Computed values

unsupported 7-cation-layer (110) slab cleaved from ferroelectric o-Hf0.5Zr0.5O2 (Pca21), bare faces, alternately stacked Hf and Zr planes, polar direction parallel to c | one-shot HSE06 on r2SCAN+rVV10 orbitals and geometries (remark: not checked against measurements; the k-mesh can miss a band edge) | EEA from the bulk CB edge on the high-vacuum-level side of the film 1.22 eV | bulk-based EA of the surface with the lower E_vac 1.08 eV